crystal & system & theory & remark & shortest bond length Hf-O [Å] & longest bond length Hf-O [Å] & bond length Hf-Cl (to the adsorbate) [Å] \\
\hline
hydroxylated (001) face of monoclinic-phase HfO2 bearing 7.6 bridging OH groups per square nanometer & surface Hf atom (bonded to 6 O, and to Cl of the adsorbate; 1.1 Å below the adsorbate-free surface's top heavy atom) beside reacted SiMe3Cl (split into C3H9Si (on O) and Cl (on Hf)), areal coverage of 0.95 per square nanometer & r²SCAN+rVV10 & other products may be lower & 2.00 & 2.29 & 2.55 \\